Simulation summary

## MgZn3Se2Te2 [No. 156], Sb_Zn (next to 1 Se and 3 Te), 1-in-12 replacement
r²SCAN results
remark: doubtful
net spin magnetic moment per cell: 0.333 Bohr magnetons
largest atomic spin magnetic moment: 0.112 Bohr magnetons

## ordered Cs1.5Rb0.5Te [No. 115], neutral V_Cs (site 2 of 3), 24-site supercell
vdW-DF-C09 results
net spin magnetic moment per cell: 0.970 Bohr magnetons
largest atomic spin magnetic moment: 0.154 Bohr magnetons